DFT results

crystal & space group & functional & formation energy per atom [eV/atom] & experiment \\
\hline
α-cobalt(II) iodide & - & DFT (LDA) & -0.02 & formation enthalpy -88.7 kJ/mol (298 K) \\
Er2CdS4 & Fd-3m, cubic & revPBE+D3 & -1.74 & - \\
rock-salt CaSe & Fm-3m & B3LYP & -2.32 & formation enthalpy -364 kJ/mol (cubic) \\
EuTiO3 & Pm-3m & DFT (PBE) & -3.14 & - \\
rock-salt cerium monosulfide & - & r2SCAN0 & -2.54 & formation enthalpy -2.43 eV/atom (298 K, solution calorimetry) \\
rock-salt CsH & Fm-3m & optB88-vdW & -0.31 & formation enthalpy -54.18 kJ/mol (298 K) \\
SrGe2 & P-3m1 & DFT (r2SCAN) & -0.58 & - \\
niobium pentabromide (NbBr5) & P-1, triclinic & DFT (r2SCAN) & -1.04 & NbBr5 (monoclinic): formation enthalpy -556 kJ/mol (298 K) \\